Computed values

* Ag4Pd2Ca (space group #139), neutral palladium vacancy defect, supercell of 28 atoms: r²SCAN density of states within about 0.4 eV of the Fermi level 0.312 states/eV per atom
* IrBaSO (space group #11): vdW-DF-cx density of states within about 0.4 eV of the Fermi level 0.377 states/eV per atom
* tetragonal strontium molybdate(VI), iridium at the strontium position, substituted fraction x = 1/4: MS0 net spin moment of the cell 1 μB, largest spin moment on one atom 0.748 μB
* VSrO2H (space group #123), nickel at the vanadium position, substituted fraction x = 1/8: r²SCAN density of states within about 0.4 eV of the Fermi level 0.245 states/eV per atom, spin polarisation near the Fermi level 97.13 %, net spin moment of the cell 15 μB, largest spin moment on one atom 1.522 μB
* In2VZr3C2 (space group #156), (11-20) slab, t_film = 8.1 Å: r2SCAN+D3(BJ)-ATM work function 3.24 eV
* AlNbTiN (space group #187), neutral nitrogen vacancy defect, vs. pure elements, 32 atoms/cell: vdW-DF2 (remark: doubtful: it includes the strain energy of another functional's geometry) formation energy 2.97 eV
* IrPTe (space group P213): HSE06 formation energy -0.70 eV/atom
* Hg2Zn3S4Se (space group Cm), (010) surface, 5.9 Å film: r²SCAN ionization potential 6.03 eV
* CoIr3La2Si4 (space group #115), neutral antisite silicon on the iridium sublattice (site 1 of 3), vs. pure elements, 30 atoms/cell: PET-OMat-S (machine-learned potential) formation energy 1.79 eV
* Rh2NiS4 (space group #141), bismuth at the nickel position, substituted fraction x = 1/4: MS-PBEl density of states within about 0.4 eV of the Fermi level 0.495 states/eV per atom
* Mg3Ag3Zn2 (space group P-1): SOGGA11 density of states within about 0.4 eV of the Fermi level 0.264 states/eV per atom
* AlMo2Nb2C3 (space group #194), cadmium at the aluminum position, doped with 16.7% cadmium: optB88-vdW density of states within about 0.4 eV of the Fermi level 0.435 states/eV per atom
* SnAu5 (space group #155), indium at the gold position (next to 10 Au and 2 Sn), substituted fraction x = 1/20: r²SCAN mean distance from the doped site to its 12 nearest neighbours 2.995 Å, change in volume per atom 1.270 %
* NiAl2O4 (space group Fd-3m), Co substituting for Ni, 25% Co: HSE06 net spin moment of the cell 9 μB, largest spin moment on one atom 2.696 μB
* Pt3Ir (space group #221), (311) slab, t_film = 11.7 Å: r2SCAN+D3(BJ) density of states within about 0.2 eV of the Fermi level 1.337 states/eV per atom
* PtHf4S10 (space group #12), ultrathin sheet, 2 layers thick: N12-SX theoretical smallest direct gap 2.194 eV
* Ti2IrCo2PtAl2 (space group P-4m2), Fe substituting for Co (site 2 of 2), 25% Fe: PBEsol+DMFT largest lasting moment of a d shell in the paramagnet 0.960 μB, largest instantaneous moment of a d shell 1.889 μB
* SnAlRu3Y (space group #187), gallium at the aluminum position, substituted fraction x = 1/6: PET-OMAD-S (machine-learned potential) substitution energy 0.15 eV
* ZnCuPtSr (space group #160), mercury at the zinc position, substituted fraction x = 1/8: OFR2 (remark: doubtful: it includes the strain energy of another functional's geometry) substitution energy 0.62 eV
* SnPb4S4Se (space group #8), (010) slab, t_film = 4.2 Å: HSE06 theoretical smallest direct gap 2.279 eV
* Ag4Cu (space group P4/mmm), (110) surface, 4.0 Å film: PBEsol surface energy 1.21 J/m2
* AgLaMgCa (space group #99), (110) slab, t_film = 5.3 Å: r2SCAN+SOC surface energy 0.73 J/m2
* Pb6Te3Se2S (space group Pmm2): r2SCAN+rVV10 (remark: doubtful) electron effective mass 0.17 m_e
* RbLiCdS2 (space group C2/m), (010) surface, 6.3 Å film: HISS theoretical smallest direct gap 2.494 eV